Calculated properties

formula  space group  method  result
BaSrBiTaO6  P21  HSE  calculated E_gap 4.93 eV
ZnCdSi2O6  C2/c, No. 15  G0W0 with the Bethe-Salpeter equation (from r2SCAN)  calculated optical band gap (G0W0-BSE) 5.16 eV; lowest direct exciton energy (G0W0+BSE) 5.16 eV; calculated exciton binding energy included in the optical gap 0.48 eV
AlY2Si2  P4/mbm, No. 127  r²SCAN  formation energy per atom -0.77 eV per atom
MgCaC6P  P3m1, No. 156  r²SCAN  formation energy per atom -0.30 eV per atom
TiNaCsO3  Cmcm, No. 63  HSE  calculated E_gap 5.16 eV
TiSi2O6  C2/c, No. 15  r2SCAN+rVV10  calculated E_gap 4.81 eV
SiPCl  P3m1, No. 156  r2SCAN+rVV10  V/N 22.5 Å3/atom
Al4Cu  P4/mcc, No. 124  GGA-PBE  V/N 16.4 Å3/atom
CdZr2N  P63/mmc, No. 194  r²SCAN  formation energy per atom -1.07 eV per atom
LiMg2Ag  P4/mmm  r²SCAN  calculated E_gap 0.00 eV
MoSe2  P63/mmc  AMSET (r2SCAN's bands fitted to HSE06's, with spin-orbit coupling)  Seebeck coefficient calculated with AMSET at room temperature and a hole concentration of 10¹⁹ cm⁻³ 309 μV/K; hole POP scattering rate at room temperature (undoped crystal) 1.9 per ps
Sn3ZnCuP5  P1, No. 1  r2SCAN+rVV10  V/N 22.4 Å3/atom
fergusonite NbLaO4  -  r²SCAN  r2SCAN high-frequency relative permittivity 4.48
TiO4Se  P21/c, No. 14  HSE  calculated E_gap 3.88 eV
AlMg2Li4Si  P-4m2, No. 115  r²SCAN  min. plasma freq. over all directions 3.71 eV; plasma frequency maximized over polarization directions 4.55 eV; RMS Fermi velocity v_F,rms 8.16 10⁵ m/s; ρλ figure of merit 22.6 10⁻¹⁶ Ω m²; (ρλ)_min (best transport axis) 20.9 10⁻¹⁶ Ω m²; resistivity–mean free path product along the least favorable axis 27.3 10⁻¹⁶ Ω m²
ordered Hf0.75Ti0.25O2  P2, No. 3  r²SCAN  calculated minimum direct energy gap 3.79 eV